At the PBE+D3(BJ) level, a neutral Ga interstitial in InGaMgO4 [R3m] (28-atom cell, from the pure elements) (remark: doubtful: it includes the strain energy of another functional's geometry) shows an energy of formation of 5.6 eV.
At the MACE-MPA-0 (machine-learned potential) level, a neutral Al vacancy in GaAlNP [Pmm2] (32-atom cell, from the pure elements) shows an energy of formation of 3.2 eV.
At the SevenNet-0 (machine-learned potential) level, a neutral Nb vacancy in NbMoTe4 [P-6m2] (24-atom cell, from the pure elements) (remark: doubtful: it includes the strain energy of another functional's geometry) shows an energy of formation of 1.9 eV.
At the MACE-MPA-0+D3(BJ) (machine-learned potential) level, a neutral phosphorus-site vacancy (next to 3 B and 1 Ga) in Ga₂Al₂BP₅ [Cm] (30-atom simulation cell, with respect to the elemental phases) shows an energy of formation of 1.4 eV.